{"formula": "Ag2BeSiSe2S2", "sg": "Pc", "xc": "r2SCAN+rVV10", "bulk modulus B0 [GPa]": 70}
{"formula": "Ga1 Ge3 Sb3 Te1 Ti4", "sg": "P-4m2, No. 115", "xc": "r2SCAN", "bulk modulus B0 [GPa]": 61}
{"formula": "Mo1 S8 Se6 W6", "sg": "R3, No. 146", "xc": "r2SCAN+rVV10", "bulk modulus B0 [GPa]": 55}
{"formula": "B1 C1 Nb2", "sg": "Cmcm, No. 63", "xc": "r2SCAN+rVV10", "bulk modulus B0 [GPa]": 277}
{"formula": "Ge1 La1 Ni2 Sb1", "sg": "P4/nmm, No. 129", "xc": "r2SCAN", "bulk modulus B0 [GPa]": 113}
{"formula": "Mg5 O9 V4", "sg": "P-31m, No. 162", "xc": "r2SCAN", "bulk modulus B0 [GPa]": 177}
{"formula": "B4 C4 Li1 Th1", "sg": "P4/mnc, No. 128", "xc": "r2SCAN", "bulk modulus B0 [GPa]": 167}
{"formula": "Br4 Cs2 Mg1", "sg": "I4/mmm, No. 139", "xc": "r2SCAN+rVV10", "bulk modulus B0 [GPa]": 20}